[ωB97M(2) with measured sublimation enthalpies] reaction Mo((CH3)3CN)2(N(CH3)2)2(g) + 2 BH3(g) → Mo(s) + 2 BH2N(CH3)2(g) + 3 C2H4(g) + 2 HCN(g) + 3 H2(g) (remark: the same calculation in ωB97M-V missed its lab check): ΔHr at 298 K = 2.03 eV